First-principles data

Formula, Symmetry, Method, Remark, Result
Zn2Ga2O5, R3m, r2SCAN, signs depend on the cell's orientation, SHG tensor component d22 -1.37 pm/V; SHG tensor component d33 -0.37 pm/V; SHG tensor component d31 -0.01 pm/V
rhombohedral KCdN₃O₆, R3, r2SCAN, signs depend on the cell's orientation, SHG tensor component d33 -7.63 pm/V; SHG tensor component d31 -2.95 pm/V; SHG tensor component d22 -0.28 pm/V; SHG tensor component d11 0.22 pm/V